Computed values

1. TaNiSi(10-10) surface [P-62m], 10.6 Å film: r2SCAN density of states N(E) averaged over approximately EF ± 0.2 eV 0.679 states/eV per atom
2. Ni2AgCuAl6(11-20) surface [P3m1], 8.2 Å film: mBEEF density of states N(E) averaged over approximately EF ± 0.2 eV 0.307 states/eV per atom
3. In4Sn5 [C2/m]: N12 density of states N(E) averaged over approximately EF ± 0.2 eV 0.478 states/eV per atom
4. VO(001) surface [P4/nmm], 13.4 Å film: r2SCAN (remark: doubtful) density of states N(E) averaged over approximately EF ± 0.2 eV 0.377 states/eV per atom, degree of spin polarisation around EF 22.37 %, maximum local spin moment 1.911 μB
5. Ag2Te2Se [C2/m]: PBEsol density of states N(E) averaged over approximately EF ± 0.2 eV 0.531 states/eV per atom, Hill shear modulus 6.43 GPa, Hill-averaged Young's modulus 18.65 GPa, Voigt-Reuss-Hill Poisson ratio ν_VRH 0.451, longitudinal acoustic velocity (polycrystalline average) 3.144 km s⁻¹, transverse elastic wave velocity in the polycrystal 0.942 km s⁻¹
6. WCr2, (10-10) surface slab, about 8 Å thick: HSE06 density of states N(E) averaged over approximately EF ± 0.2 eV 0.602 states/eV per atom
7. ScNi4As2(001) surface [P42/mnm], 3.7 Å film: PBEsol density of states N(E) averaged over approximately EF ± 0.2 eV 0.912 states/eV per atom
8. Sr2Pd3(110) surface [Cmce], 7.2 Å film: PBEsol density of states N(E) averaged over approximately EF ± 0.2 eV 0.444 states/eV per atom
9. RhPdZnAl(110) surface [P4mm], 4.3 Å film: HSE06 density of states N(E) averaged over approximately EF ± 0.2 eV 0.274 states/eV per atom
10. Fe4Ni [R-3m], (10-11) surface, 8.4 Å film: SOGGA density of states N(E) averaged over approximately EF ± 0.2 eV 1.153 states/eV per atom, degree of spin polarisation around EF -70.31 %, maximum local spin moment 2.894 μB
11. ordered MgIn0.75Ga0.25(110) surface [P4/mmm], 4.5 Å film: PBEsol (remark: doubtful) density of states N(E) averaged over approximately EF ± 0.2 eV 0.371 states/eV per atom
12. Ba3In2Ge4 [C2/m]: r2SCAN density of states N(E) averaged over approximately EF ± 0.2 eV 0.098 states/eV per atom
13. RuFe2Al3 [P4/mmm]: PBEsol density of states N(E) averaged over approximately EF ± 0.2 eV 0.956 states/eV per atom, degree of spin polarisation around EF -54.11 %, Hill shear modulus 108.6 GPa, Hill-averaged Young's modulus 273.9 GPa, elastic modulus C11 285.0 GPa, elastic modulus C12 119.8 GPa
14. rock-salt GaTe [Fm-3m], (001) surface, 14.5 Å film: PBEsol density of states N(E) averaged over approximately EF ± 0.2 eV 0.463 states/eV per atom
15. SrPdZnSn2(100) surface [P4/nmm], 6.8 Å film: r2SCAN (remark: doubtful) density of states N(E) averaged over approximately EF ± 0.2 eV 0.598 states/eV per atom
16. Mo2IrNiGe2(001) surface [P-4m2], 6.3 Å film: HSEsol density of states N(E) averaged over approximately EF ± 0.2 eV 0.323 states/eV per atom, degree of spin polarisation around EF 36.39 %, maximum local spin moment 1.202 μB